DFT results

Calculations on P substituting for Se (site 2 of 2) in Pb6SSe2Te3 in #156 (1 out of 8) with HSE06 (remark: doubtful: it includes the strain energy of another functional's geometry) yield an energy of substitution of 2.1 eV.
With r²SCAN, we obtain for Y2RhAl4Ge2 in #139 an electronic DOS in a window of about ±0.2 eV centered on the Fermi energy of 0.242 states/eV per atom.
With r²SCAN+SOC, we obtain for the (100) surface of W6Mo in Fmmm (7.9 Å film) a surface energy γ of 4.1 J/m2.
With rev-vdW-DF2, we obtain for Ga substituting for Be in Be2Ge2P3As in #5 (1 out of 8) (remark: doubtful: it includes the strain energy of another functional's geometry) an energy of substitution of 1.0 eV.
With r²SCAN+D3(BJ)-ATM, we obtain for Si substituting for B in Sr3B2O6 in #167 (1 out of 8) an energy of substitution of 2.1 eV.
Calculations on a neutral vacancy on the Nb sublattice (site 2 of 2) in Nb2MoVS8 in #25 (supercell of 24 atoms) with r²SCAN yield an electronic DOS in a window of about ±0.4 eV centered on the Fermi energy of 0.387 states/eV per atom, an electron spin polarization in an energy window around EF of 20.26 %, a total spin magnetic moment of the cell of 1.171 μ_B and a max. atomic spin moment ms of 1.019 μ_B.
Calculations on a (10-10)-cut slab of TiNbNi2Zn2 (approximately 15 Å thick, with Co on the outermost Ni sites) with PBEsol yield a net magnetization of 0.0 Bohr magnetons per atom.
Calculations on MgScRhZn in #216 with r²SCAN+SOC yield an electronic DOS in a window of about ±0.4 eV centered on the Fermi energy of 0.574 states/eV per atom.
Calculations on Pd2Co3NiSn8 in #1 with HSE06 yield a formation energy from the elements of -0.1 eV/atom.
Calculations on MgNbCo2 (110) in #225 (4.2 Å slab) with HISS (remark: doubtful) yield a work function of 4.3 eV.
Calculations on Co4Ni (001) in #71 (12.2 Å slab) with GAM yield a work function of 4.1 eV.
Calculations on V3Zn2N (001) in #213 (8.1 Å slab) with PBEsol yield a work function of 4.1 eV.
With MS0, we obtain for CaPtAl4 (110) in #63 (12.1 Å slab) an electronic DOS in a window of about ±0.2 eV centered on the Fermi energy of 0.329 states/eV per atom.
With HSE06, we obtain for BeTl2SiTe4 in #121 a formation energy from the elements of -0.3 eV/atom.
Calculations on PdCu4Au2 in P-4m2 with optPBE-vdW (remark: doubtful: it includes the strain energy of another functional's geometry) yield a mixing enthalpy with respect to P4/mmm PdAu6 and P4/mmm PdCu6 of -47.97 meV/atom.
With r²SCAN, we obtain for ZnBi2O4 (010) in #12 (6.8 Å slab) an IP of 5.7 eV.
With r²SCAN, we obtain for CaY8 (110) in #139 (7.5 Å slab) a mean nearest-neighbour distance of 3.451 Å, a distance between the top and bottom atomic planes of the slab of 4.895 Å and a separation of the closest pair of atoms of 3.404 Å.
With HISS, we obtain for Ta substituting for W in VWCr2 in #123 (1 out of 8) an electronic DOS in a window of about ±0.4 eV centered on the Fermi energy of 0.502 states/eV per atom.
Calculations on Zr2TaSnSe8 in Pm with r²SCAN+D3(BJ) yield a unit-cell edge length a of 9.027 Å, a b-axis length of 3.708 Å, a c-axis lattice parameter of 9.033 Å, a theoretical density of 6.132 g/cm³, a mean nearest-neighbour distance of 2.639 Å and a cell angle beta (conventional cell) of 93.82 degrees.
With r²SCAN+D3(BJ), we obtain for HfZr2Se3S3 in #8 a theoretical density of 5.321 g/cm³, a mean nearest-neighbour distance of 2.583 Å, a unit-cell edge length a of 13.65 Å, a b-axis length of 3.714 Å, a c-axis lattice parameter of 8.863 Å and a cell angle beta (conventional cell) of 105.5 degrees.
With PET-MAD-S 1.6 (machine-learned potential), we obtain for CsKTl2Se4 in I422 a mean atomic volume of 33 Å^3/atom.
Calculations on Cl substituting for O in a sheet of TeO3 (1 out of 24) with PBEsol+D3(BJ) (remark: doubtful: it includes the strain energy of another functional's geometry) yield an energy of substitution of 1.8 eV.
Calculations on a neutral vacancy on the Ti sublattice in Na2TiTeO6 in #146 (supercell of 40 atoms) with r²SCAN yield a total spin magnetic moment of the cell of 4 μ_B and a max. atomic spin moment ms of 0.691 μ_B.
With r²SCAN, we obtain for Ca2Mg3Pd in #166 an electronic DOS in a window of about ±0.4 eV centered on the Fermi energy of 0.583 states/eV per atom.